Computed values

Calculations on antipolar orthorhombic (Pbca) HfO2 with Ba on 6.25% of the cation sites and compensating vacancies on 3.12% of the O sites (clamped to the polar phase's (001) plane at -2% biaxial strain, in its own lowest orientation, one quasi-random Hf30Ba2O62 cell) with LDA (remark: not checked against measurements) yield a shortest edge length of the pseudo-cubic unit cell of 4.873 angstrom, an intermediate edge length of the pseudocubic cell of 5.121 angstrom and a longest pseudocubic lattice constant of 5.228 angstrom.
Calculations on Mg_5 cluster supported on a MoTe₂ monolayer (adsorption only, no surface reaction) with rev-vdW-DF2 (remark: the same calculation in r2SCAN+rVV10 missed its lab check) yield a relative energy of the upright or heaped isomer with respect to the flat-lying isomer of 0.37 eV.
With r2SCAN, we obtain for an O atom (bonded to 1 Ga and 3 Zn; 2.84 Å from the defect) at an O vacancy holding one H (charge -1; as H on metal; the missing O was bonded to 1 Ga and 3 Zn; nearest metals Zn at 1.8 Å, Zn at 1.9 Å, Zn at 1.9 Å, Ga at 2.3 Å and Zn at 3.2 Å) in amorphous oxide of Ga and Zn in the atomic ratio 1:2 (remark: such values missed their lab check; a learned potential made the glass; metals trap two of the electrons, and in HSE06 such forms are almost never as stable as charge +1) a ¹⁷O C_Q of 3.41 MHz and an asymmetry parameter of the nuclear quadrupole interaction of 0.89.
Calculations on a Ga atom (neighbours O at 1.84, 1.89 and 1.91 Å; H at 1.55 Å; nearest metal Zn at 2.95 Å; 1.55 Å from the defect) at an O vacancy holding one H (charge +1; as H on metal; the missing O was bonded to 1 In and 2 Ga; nearest metals Ga at 1.8 Å, Ga at 2.2 Å, In at 3.3 Å, In at 3.4 Å and Ga at 3.5 Å) in amorphous multicomponent oxide with In, Ga and Zn cations in a mole ratio of 1:2:1 with HSE06 ΔSCF on r²SCAN geometries (remark: not checked against measurements; a learned potential made the glass; without the cell's charged background, about 0.2 eV higher per unit of positive charge) yield a Ga 2p XPS binding energy shift vs. the mean over Ga atoms in the defect-free film of -0.15 eV.
Calculations on the band of the twist of CH2 bonded to C and Ir (mixed with the twist of CH2 bonded to two C; wag of CH2 bonded to C and Ir; one mode per cell) at the reacting site after the step Ru(EtCp)2 → C14H17Ru* + H* (Ru(EtCp)2 dissociates at a C-H bond of an ethyl's CH3) on Ir(111), with a quarter layer of O in fcc hollows (2×2) (1.0 nm² cell) with r²SCAN+rVV10 (remark: not checked against measurements; the product may have lower forms) yield a surface-normal component of the infrared intensity per cell of 0.5 km/mol.
Calculations on mercury replacing silicon in beta-trisilicon tetranitride (charge +1, spin 3/2, about C1 symmetry, nucleus: Si with 4 N at 1.71 to 1.74 Å, 3.66 Å from the atom with the most spin) with HSE06 (remark: the ground state is unsure) yield a Voronoi spin population of the atom of 0.002 electrons, a PAW-sphere s spin population of the atom of -0.003 electrons, a l = 1 component of the spin population in the atom's PAW sphere of -0.007 electrons and a d-projected spin magnetization within the atom's PAW sphere of 0.007 electrons.
With r²SCAN+rVV10, we obtain for the band of the Si-O stretch of O bonded to Hf and Si (mixed with the Hf-O stretch of O bonded to Hf and Si; one mode per cell) at the reacting site after the step O-HfBr3* + H2O → O-HfBr2(OH)* + HBr (earlier: HfBr4 binds at O-H and loses Br as HBr) on α-cristobalite SiO₂(101) slab bearing 4.9 single silanols (≡Si-OH) per square nanometer of surface (simulation cell of 1.6 nm²) (remark: the product may have lower forms) an average interatomic distance in the bonds that stretch of 1.610 angstrom, a Cartesian force constant of the bonded pair projected onto the bond axis of 25.6 eV/Å² and a contrib. of named motion to band of 54 %.
With ωB97X-D3(BJ), we obtain for the pre-reaction complex of the gas-phase protolysis Ga(C₂H₅)₂F + HF → Ga(C₂H₅)F₂ + C₂H₆ (spin-zero state) an entropy relative to the separated reactants at 298 K and 1 bar of -136.2 J/(mol K), a F···H separation in the additional bonding contact between the reactants of 1.50 angstrom, a Mayer bond order of the additional F–H bond between the two reactants of 0.17 and a Hirshfeld charge of the first reactant fragment of -0.01 e.
With DD-PBE0 on HSE06 geometries, we obtain for a fluorine–germanium defect pair (F_O–Ge_La) in hexagonal lanthanum sesquioxide [P3̄m1, No. 164] (charge -1, spin 1/2, on the O site with 4 La at a mean 2.39 Å, about C1 symmetry, nucleus: O with 5 La at 2.39 to 2.85 Å, 3.44 Å from the atom with the most spin) (remark: this charge is never the stable one) a ¹⁷O hyperfine coupling (Axx + Ayy + Azz)/3 of -9.02 MHz, a ¹⁷O dipolar hyperfine coupling T (A∥ = a_iso + 2T) of -2.25 MHz, an e²qQ/h for ¹⁷O of 1.52 MHz and a Voronoi spin population of the atom of 0.023 electrons.
Calculations on the reaction Ni* + 2 F* + 2 CH3OH(g) → Ni vacancy + Ni(OCH3)2(g) + 2 HF(g) at a top Ni atom (originally bonded to 5 F) on NiF2(110) (1.20 nm² cell) with HSE06-D3(BJ)//r²SCAN+rVV10 (remark: r2SCAN+rVV10 missed its lab check on which materials etch) yield an overall ΔE per removed atom of 5.51 eV.
With CCSD(T)//ωB97X-D3(BJ), we obtain for the gas-phase reaction between MoCl₅ and GeH₃ yielding MoCl₄ and GeH₃Cl by abstraction (remark: the same calculation in ωB97M-V missed its lab check on transition metals' reaction enthalpies) a reaction enthalpy ΔHr (298 K) of -230.0 kJ/mol.
Calculations on an O atom (neighbours Ga at 1.84 Å (which has 4 O), In at 2.17 Å (6 O), In at 2.19 Å (3 O); 2.91 Å from the defect) at an O vacancy holding one H (charge 0; as H on metal; the missing O was bonded to 2 In and 1 Zn; nearest metals In at 2.1 Å, Zn at 2.2 Å, In at 2.4 Å, Ga at 3.1 Å and Ga at 3.8 Å) in low-density a-InGaZnO₄ model with ρ = 4.75 g·cm⁻³ with LAK on r²SCAN geometries (remark: a learned potential made the glass; it may ionize in a larger cell; this form is never the stable one in HSE06) yield an integrated s spin density within the atom's PAW sphere of 0.013 electrons and a p contribution to the atom's net spin in its projector augmented-wave (PAW) sphere of 0.045 electrons.
With DLPNO-CCSD(T)/CBS//B3LYP-D4 plus ωB97M-V/SMD solvation, we obtain for Si-C bond rupture in the SiF₃-CH₂Cl model cluster by HF₂⁻(aq), representing a pristine or plasma-processed low-k film (associative pathway, 3 additional explicit waters, etchant concentration 1 mol/L) (remark: this method missed its lab check) a relative Gibbs energy of the pre-reactive complex (25 °C, separated reactants as zero) of 30.0 kJ/mol, a free energy of intermediate 1 (adduct) at 25 °C with respect to the separated reactants of -12.2 kJ/mol, a ΔG(TS2, Si–F formation + H transfer) vs. separated reactants at 25 °C of 10.0 kJ/mol, a ΔG of the second intermediate vs. separated reactants (adduct, 25 °C) of -0.1 kJ/mol, a Gibbs energy of the third transition state relative to the separated reactants (Si-C breaks and 2 H transfers, 25 °C) of 81.5 kJ/mol and a Gibbs energy ΔG of the post-reactive complex relative to the reactants at infinite separation (25 °C) of -147.6 kJ/mol.
Calculations on a sulfur–hydrogen defect pair (S_As–Hᵢ) in zinc blende gallium monoarsenide (most stable configuration of each charge state) with HSE06 (remark: the pair may not be bound) yield a defect level E(+2/0) − Ev, hydrostatic strain with ΔV/V₀ = -1.5% of 0.293 eV, a defect level E(+2/0) − Ev, hydrostatic strain with ΔV/V₀ = +1.5% of 0.357 eV, a charge transition level ε(+2/0) relative to the VBM at -2% biaxial strain in the (001) plane, most favorable defect orientation of 0.203 eV, a charge transition level ε(+2/0) relative to the VBM at +2% biaxial strain in the (001) plane, most favorable defect orientation of 0.245 eV, an ε(+2/0) − E_VBM for the lowest-energy orientation under [110] uniaxial stress at -1% strain of 0.257 eV and an ε(+2/0) − E_VBM for the lowest-energy orientation under [110] uniaxial stress at +1% strain of 0.306 eV.
Calculations on atomic F adsorbed on Ru/Si-terminated CsCl-type RuSi(110) precovered with 10.3 F per nm² (A = 0.97 nm²) with optB88-vdW//rev-vdW-DF2 (remark: the same calculation in rev-vdW-DF2 missed its lab check on clean surfaces; the surface itself rearranges; the layer rearranges into a lower form than its reference; an adsorbed state may be short-lived; the search may have missed a lower arrangement of the layer; may include a further rebuilding of the surface; the layer is metastable) yield a ΔE_ads (negative for stable adsorption) of -4.41 eV and an E_ads − E_ads(clean surface), positive if weaker of 0.39 eV.
Calculations on an isolated [110] nanowire with a diameter of 0.78 nm, made of tetragonal ditungsten nitride [I4₁/amd, No. 141] (24 atoms per unit cell, composition W₁₆N₈) with PBEsol on rescaled r²SCAN geometries (remark: partly reconstructed from the ideal cut; functionals differ widely on its moments; its moments gain little, and may vanish with more k-points) yield a Fermi-level DOS per atom of 0.498 states/(eV atom).
With HSE06 on r²SCAN geometries, we obtain for an O atom (bonded to 1 In and 2 Ga; 2.38 Å from the defect) at an O vacancy (charge 0; the missing O was bonded to 3 Ga; nearest metals Ga at 1.5 Å, In at 2.2 Å, Ga at 2.8 Å, Ga at 2.9 Å and Ga at 3.4 Å) in amorphous In-Ga oxide (In:Ga = 1:2) (remark: such values missed their lab check; a learned potential made the glass) a ¹⁷O C_Q of 5.42 MHz.
With r2SCAN, we obtain for an extra Y atom in amorphous Ta50Si20N30 (relaxed from the largest voids, mean over sites) (remark: this method missed its lab check; a learned potential made the glass; other atoms move most in some hops; some hops don't start from their lowest state; single hops understate the barrier to diffusion) a minimum single-hop barrier of 2.19 eV.
With LDA, we obtain for a CdI₂ bilayer with antiparallel layers shifting laterally from AbC AcB to AbC BaC stacking order (anion positions in capital letters, lowest atomic plane first) (remark: the same calculation in r2SCAN+rVV10 missed its lab check) a shear domain-wall width w from the Frenkel-Kontorova (FK) model of 2.83 nm.
With r2SCAN, we obtain for V_O in a-In-Ti-O (In:Ti = 5:1) (sample of 19 electron-trapping sites, Fermi energy at the conduction band edge) (remark: a learned potential made the glass; not checked against measurements; single trapped electrons weren't searched, and may be lower in hybrids) a share of sites most stable in charge state +2 of 95 % and a share of sites most stable in charge state 0 of 5 %.
Calculations on outward diffusion of C at the Si-terminated Mo3Si(110) surface (1.5 C atoms/nm², from its most stable site 2.15 to 4.3 Å deep to that up to 2.15 Å deep) with rev-vdW-DF2 (remark: not checked against measurements; not the effective barrier, as the route passes a lower minimum that would trap the atom) yield an energy of the saddle point relative to the starting site, without zero-point energy of 0.34 eV.
With DD-RSH-CAM, we obtain for silver replacing barium in rhombohedral barium metatitanate a nearest-neighbour Ag–O distance, charge state +1 of 1.98 angstrom, a displacement of Ag from the lattice site in charge state +1 of 1.40 angstrom, a nearest-neighbour Ag–O distance, charge state -1 of 2.62 angstrom and a displacement of Ag from the lattice site in charge state -1 of 0.21 angstrom.
With HISS + transition-state theory with a kT/h prefactor, we obtain for a near-interface N-Ga3 dangling bond for HfO₂ on GaN(0001) (1.2 Å into the GaN from interface 2, the N face, (000-1), of GaN against HfO2, total charge 0, reaction: N• + H2 → N-H + H) (remark: one path at one site in one model; the released atom ends up bonded, not free; the products have a lower arrangement; not checked against measurements) a decadic logarithm of the ZPVE-corrected rate constant of the reverse reaction in s⁻¹ at 125 °C of -16.9 and a decadic logarithm of the ZPVE-corrected rate constant of the reverse reaction in s⁻¹ at 400 °C of -4.5.
With HSE06, we obtain for a lanthanum–tungsten defect pair (La_Zr–W_Hf) in ordered Hf₀.₅Zr₀.₅O₂ [Pc, No. 7] (polar orthorhombic phase, Hf and Zr in alternate (001) planes, charge -1, spin 1, about C1 symmetry, nucleus: O with 1 W at 2.06 Å, 1 Hf at 2.15 Å and 1 Zr at 2.17 Å, 2.06 Å from the atom with the most spin) a ¹⁷O hyperfine coupling (Axx + Ayy + Azz)/3 of 2.20 MHz, a ¹⁷O dipolar hyperfine coupling T (A∥ = a_iso + 2T) of 2.28 MHz, an e²qQ/h for ¹⁷O of 2.87 MHz, a nuclear quadrupole coupling asymmetry η of 0.86, a Voronoi spin population of the atom of 0.070 electrons and a PAW-sphere s spin population of the atom of -0.001 electrons.
Calculations on a shorted capacitor of wurtzite Al0.86Sc0.14N (0001) between W-ended WN(0001) electrodes (8 cation planes thick, ordered alloy with zigzag chains of the rarer cation, NiAs-type WN strained to fit the film, abrupt single-domain model) with PBEsol on r²SCAN+rVV10 geometries (remark: the same calculation in HSE06 missed its lab check) yield an electron Schottky barrier height with polarization pointing away from the interface of 1.10 eV, an electron injection barrier at the electrode to which the polarization points of 1.81 eV, a p-type SBH (polarization away from the interface) of 2.31 eV and a hole Schottky barrier height with polarization pointing toward the interface of 1.61 eV.
With r²SCAN-D4/SMD//B3LYP-D4, we obtain for the aqueous-phase oxidation of SiH(SiH₃)₂-SiH₃ (a model cluster for silicon) by HO₂⁻ at the Si-Si bond (additional explicit waters: none, etchant: 1 mol/L, oxidation mechanism: stepwise) (remark: this method missed its lab check; with so few waters the separated reactants lie too high, so the etchant seems too reactive) a relative Gibbs energy of the pre-reactive complex (25 °C, separated reactants as zero) of 21.3 kJ/mol, a Gibbs free energy of the intermediate (adduct) relative to the separated reactants at 25 °C of -16.3 kJ/mol, a ΔG(TS2) vs. separated reactants (Si–O forming, Si–Si and O–O breaking, 25 °C) of -16.1 kJ/mol and a Gibbs energy ΔG of the post-reactive complex relative to the reactants at infinite separation (25 °C) of -499.0 kJ/mol.
Calculations on a manganese–nitrogen defect pair (Mn_Ga–Nᵢ) in wurtzite gallium mononitride (charge +1, spin 2, about Cs symmetry, nucleus: Ga with 4 N at 1.94 to 1.97 Å, 3.16 Å from the atom with the most spin, mean of 2 alike) with DD-PBE0 on HSE06 geometries (remark: a state with opposed spins is lower; not HSE06's ground state) yield a Voronoi spin population of the atom of 0.006 electrons.
Calculations on the aqueous reaction in which water splits the Si-O bond of the Hf-silicate cluster SiF₃-OHf(OH)₃ (extra explicit H2O: 3, medium: pure water, mechanism: associative) with ωB97M-V/C-PCM//B3LYP-D4 (remark: this method missed its lab check; in ωB97M-V/SMD it lies below a neighboring minimum, so is no barrier from that side; includes the metal's uptake of water; the metal may hold too few waters; forms with a further bridge, which can be much lower, were left out) yield a ΔG(isolated reactants → H-transfer TS4) at 25 °C of -47.3 kJ/mol.
Calculations on a chlorine–niobium defect pair (Cl_O–Nb_Zr) in m-zirconium(IV) oxide (charge +1, spin 1/2, on the O site with 3 Zr at a mean 2.09 Å, about C1 symmetry, nucleus: O with 2 Zr at 2.08 to 2.10 Å and 1 Nb at 2.11 Å, 2.11 Å from the atom with the most spin) with HSE06 yield a ¹⁷O hyperfine coupling (Axx + Ayy + Azz)/3 of 0.97 MHz, a ¹⁷O dipolar hyperfine coupling T (A∥ = a_iso + 2T) of -5.30 MHz, an e²qQ/h for ¹⁷O of -2.50 MHz, a nuclear quadrupole coupling asymmetry η of 0.69, a Voronoi spin population of the atom of 0.044 electrons and a l = 1 component of the spin population in the atom's PAW sphere of 0.014 electrons.
With detailed balance with unit sticking on RPBE//rev-vdW-DF2, we obtain for CH₃N(CH₃)CH₂CHNCH₃ on Al-terminated Ni₂Al₃(101̄1) (remark: the same calculation in rev-vdW-DF2 missed its lab check on binding energies) a log10(kd/s⁻¹) for desorption at 200 °C of 3.8, a log10(kd/s⁻¹) for desorption at 300 °C of 6.6 and a log10(kd/s⁻¹) for desorption at 400 °C of 8.5.
Calculations on rhodium at the Σ5 (310)[001] symmetric tilt grain boundary in fcc copper (solute coverage of one atom per 0.81 nm²) with RPBE (remark: the same calculation in r2SCAN missed its lab check) yield a solute segregation energy to the lowest-energy site from a substitutional site in bulk Cu (negative if bound) of -0.12 eV.
Calculations on an O vacancy with added H (charge +3; 1.0 Å into the amorphous HfO2 from the interface; nearest its centre are H at 0.0 Å, O at 1.0 Å and O at 1.7 Å) in a stack of amorphous HfO2 on amorphous InGaZn4O7 with PBEsol on HSE06 geometries (remark: atoms' shifts narrowly missed their lab check; one small model of the interface; includes a wider rearrangement of the stack; atoms move off their sites; the passivant doesn't stay bonded at the defect) yield a defect-induced O 1s BE shift in the initial-state approximation (one atom, 1.0 Å from the defect center) of 1.37 eV, a defect-induced O 1s BE shift in the initial-state approximation (one atom, 1.7 Å from the defect center) of 0.48 eV, a defect-induced Hf 4f BE shift in the initial-state approximation (one atom, 2.5 Å from the defect center) of 0.23 eV, a defect-induced O 1s BE shift in the initial-state approximation (one atom, 2.5 Å from the defect center) of 0.43 eV, a defect-induced Zn 2p BE shift in the initial-state approximation (one atom, 2.5 Å from the defect center) of 0.56 eV and a defect-induced O 1s BE shift in the initial-state approximation (one atom, 2.6 Å from the defect center) of 0.47 eV.